{"compound": "clean Cu(111)", "system": "tricarbonyl(trimethylenemethane)ruthenium adsorbed on a full inhibitor layer of pivalic acid (bound by tBuCOOH → C5H9O2* + ½ H2; 3.4 per nm²), less one molecule per cell,, in-plane cell area 1.48 nm²", "method": "transition-state theory on optB88-vdW//r²SCAN+rVV10", "remark": "not checked against measurements; the inhibitors move aside, over an unknown barrier; with estimated vibrations", "log10 of the molecular desorption rate constant in s⁻¹ at 150 °C": 12.4}
{"compound": "clean W(110)", "system": "HfCl4 adsorbed on a full inhibitor layer of octylphosphonic acid (bound by OctPO3H2 → PC8H18O3* + ½ H2; 5.4 per nm²), in-plane cell area 1.48 nm²", "method": "transition-state theory on rev-vdW-DF2//r²SCAN+rVV10", "remark": "not checked against measurements; with estimated vibrations", "log10 of the molecular desorption rate constant in s⁻¹ at 150 °C": 12.6}
{"compound": "bare TiN(100) slab", "system": "bis(acetylacetonato)dicarbonylruthenium adsorbed on a full inhibitor layer of aniline (bound by aniline → C6H6N* + ½ H2; 4.5 per nm²), in-plane cell area 1.78 nm²", "method": "transition-state theory on r²SCAN+rVV10", "remark": "not checked against measurements; with estimated vibrations", "log10 of the molecular desorption rate constant in s⁻¹ at 150 °C": 12.5}
{"compound": "amorphous SiO2 surface bearing 4.1 OH groups per nm²", "system": "(1,3-cyclohexadiene)(methylcyclopentadienyl)iridium adsorbed on a full inhibitor layer of (dimethylamino)trimethylsilane (bound by SiMe3(NMe2) + H* → SiC3H9* + C2H7N; 2.8 per nm²), less one molecule per cell,, in-plane cell area 1.45 nm²", "method": "transition-state theory on rev-vdW-DF2//r²SCAN+rVV10", "remark": "not checked against measurements; one patch of a glass that a learned potential made; the slab has a lower form; with estimated vibrations", "log10 of the molecular desorption rate constant in s⁻¹ at 150 °C": 12.1}
{"compound": "clean Ru(0001)", "system": "tricarbonyl(trimethylenemethane)ruthenium adsorbed on a full inhibitor layer of butyltrihydroxysilane (bound by Si(nBu)(OH)3 → SiC4H11O3* + ½ H2; 5.1 per nm²), less one molecule per cell,, in-plane cell area 1.57 nm²", "method": "transition-state theory on r²SCAN+rVV10", "remark": "not checked against measurements; the reference layer relaxed to a lower form; with estimated vibrations", "log10 of the molecular desorption rate constant in s⁻¹ at 150 °C": 12.3}
{"compound": "clean Mo(110)", "system": "MoCl5 adsorbed on a full inhibitor layer of CF3C2H4SH (bound by CF3C2H4SH → C3H4SF3* + ½ H2; 5.9 per nm²), in-plane cell area 1.54 nm²", "method": "transition-state theory on optB88-vdW//r²SCAN+rVV10", "remark": "not checked against measurements; with estimated vibrations", "log10 of the molecular desorption rate constant in s⁻¹ at 250 °C": 12.7}
{"compound": "amorphous HfO2 surface bearing 6.7 OH groups per nm²", "system": "tetrakis(dimethylamido)hafnium adsorbed on a full inhibitor layer of pinacolborane (bound by HBpin + H* → BC6H12O2* + H2; 3.3 per nm²), in-plane cell area 1.19 nm²", "method": "transition-state theory on optB88-vdW//r²SCAN+rVV10", "remark": "not checked against measurements; one patch of a glass that a learned potential made; with estimated vibrations", "log10 of the molecular desorption rate constant in s⁻¹ at 150 °C": 9.3, "log10 of the molecular desorption rate constant in s⁻¹ at 250 °C": 11.2, "log10 of the molecular desorption rate constant in s⁻¹ at 350 °C": 12.4}
{"compound": "amorphous Si3N4 with 4.3×10¹⁴ cm⁻² NH2 and 4.3×10¹⁴ cm⁻² NH", "system": "HfCl4 adsorbed on a full inhibitor layer of octylphosphonic acid (bound by OctPO3H2 + NH2* → PC8H18O3* + NH3; 4.3 per nm²), less one molecule per cell,, in-plane cell area 1.16 nm²", "method": "transition-state theory on optB88-vdW//r²SCAN+rVV10", "remark": "not checked against measurements; one patch of a glass that a learned potential made; the reference layer relaxed to a lower form; the slab has a lower form; with estimated vibrations", "log10 of the molecular desorption rate constant in s⁻¹ at 150 °C": 11.9, "log10 of the molecular desorption rate constant in s⁻¹ at 250 °C": 12.8}
{"compound": "Si(100)-(2×1), with one H on each dimer atom, carrying the product of Mo(MeCp)(CO)2(NO) → Mo(MeCp)(CO)(NO)* + CO", "system": "H2 adsorbed, in-plane cell area 1.18 nm²", "method": "transition-state theory on ωB97M-V//r²SCAN+rVV10", "remark": "not checked against measurements", "log10 of the molecular desorption rate constant in s⁻¹ at 150 °C": 12.0, "log10 of the molecular desorption rate constant in s⁻¹ at 250 °C": 12.0, "log10 of the molecular desorption rate constant in s⁻¹ at 350 °C": 12.0, "log10 of the molecular desorption rate constant in s⁻¹ at 450 °C": 11.9}
{"compound": "Si0.5Ge0.5(100) with OH on each dimer's Si and H on its Ge, on alternate sides of the row", "system": "MoO2Cl2 adsorbed on a full inhibitor layer of (dimethylamino)trimethylsilane (bound by SiMe3(NMe2) + H* → SiC3H9* + C2H7N; 3.3 per nm²), in-plane cell area 1.22 nm²", "method": "transition-state theory on optB88-vdW//r²SCAN+rVV10", "remark": "not checked against measurements; one random arrangement of the alloy; with estimated vibrations", "log10 of the molecular desorption rate constant in s⁻¹ at 250 °C": 12.6}